Simulation summary

Task: estimate the DFT (r2SCAN) result for Sc2Mg3 in R-3m.
Answer: interband contribution to ε2 at 0.5 eV 65, interband contribution to ε2 at 0.75 eV 61, interband contribution to ε2 at 1 eV 56, interband contribution to ε2 at 1.25 eV 50, interband contribution to ε2 at 1.5 eV 35 and interband contribution to ε2 at 2 eV 16

Q: What does r²SCAN+rVV10 shifted to the HSE06 gap give for triclinic C24H20I2N4O10 in P-1, No. 2?
A: The n at 589 nm along the indicatrix axis 4° from the crystallographic c axis is 1.79, the index of refraction at 34° to the a-axis for a wavelength of 589 nm is 1.99 and the n (λ = 589 nm, E at 36° to b) is 2.30.

Task: estimate the DFT (r2SCAN) result for tetragonal HfTa2Mn3 in P4/mmm, No. 123.
Answer: dNN(Ta–Mn) 2.61 Å and dNN(Hf–Mn) 2.72 Å

Task: estimate the DFT (r2SCAN) result for monoclinic Zr3Be2B4 in C2/m, No. 12.
Answer: 4d-projected electron count per Zr site in the occupied bands 2.9, Zr 4d-band center vs. EF (occupied states) -2.30 eV, 2p-projected electron count per B site in the occupied bands 2.5 and B 2p-band center vs. EF (occupied states) -3.04 eV

Task: estimate the r²SCAN+rVV10 result for C14H26N2O8 in C2.
Answer: 2p-projected electron count per N site in the occupied bands 3.9 and centroid of the occupied N 2p PDOS (E_VBM = 0) -6.57 eV

Q: What does hybrid DFT (HSE06) give for trigonal TlNi2S3 in P-3m1, No. 164?
A: The calculated band-gap energy is 1.0 eV.

Task: estimate the DFT (r2SCAN) result for orthorhombic SrPdCd2 in Cmcm, No. 63.
Answer: real part of the relative permittivity at 633 nm -11 and ε2 at 633 nm 12

Task: estimate the r²SCAN+rVV10 result for monoclinic Ba6Pd2HBr3 in C2/m, No. 12.
Answer: mean interband ε″ (800–2500 nm) 10

Task: estimate the r²SCAN+U result for Ba2FePtO6 in R-3m.
Answer: fractional change in magnetic moment per fractional change in volume 0.18 and bulk modulus under hydrostatic loading 127 GPa

Task: estimate the DFT (r2SCAN) result for monoclinic Ca3Cu3Ag in C2/m, No. 12.
Answer: Fermi-level density of states 0.48 per eV per atom

Task: estimate the DFT (r2SCAN) result for monoclinic YFe11Si in C2/m, No. 12.
Answer: plasma frequency ωp 3.47 eV, rms Fermi velocity ⟨v_F²⟩^(1/2) 3.06 ×10⁵ m/s, λ × ρ0 16.1 ×10⁻¹⁶ Ω m², minimum plasma energy ħω_p 3.31 eV, maximum plasma energy ħω_p 3.73 eV and resistivity–mean free path product along the best axis 14.4 ×10⁻¹⁶ Ω m²

Q: What does DFT (r2SCAN) give for Ba2YPd4Sn3 in P-4m2?
A: The bandwidth of hyperbolic dispersion is 0.00 eV and the mean interband ε″ (800–2500 nm) is 30.

Q: What does r²SCAN+rVV10 give for AgSn3Te4 in I4/mmm?
A: The volume per atom is 29 A^3/atom.

Q: What does hybrid DFT (HSE06) give for MgZn3(CO3)4 in R-3?
A: The calculated band-gap energy is 6.0 eV.

Task: estimate the r²SCAN+U result for orthorhombic Mn2O3Br in Pnma, No. 62.
Answer: me* 2.00 m_e

Q: What does r²SCAN+rVV10 give for C4H4BrCu3N6 in P-1?
A: The ΔE(VB1–VB2) is 0.05 eV.